| Formula | Case | Theory | Remark | IR intensity per cell from the dynamic dipole normal to the surface [km/mol] |
|---|---|---|---|---|
| α-cristobalite SiO2(101) surface with 4.9 single silanol groups per nm² | band of the bend of OH bonded to Si (mixed with the Si-O stretch of OH bonded to Si; the 4th highest in wavenumber of 4 such; one mode per cell) at the reacting site after the step O-Ru(C5H5)* + HCOOH → O-Ru(O2CH)* + CpH (earlier: RuCp2 binds at O-H and loses Cp as CpH), simulation cell of 1.6 nm² | rev-vdW-DF2 | not checked against measurements; the product may have lower forms | 36 |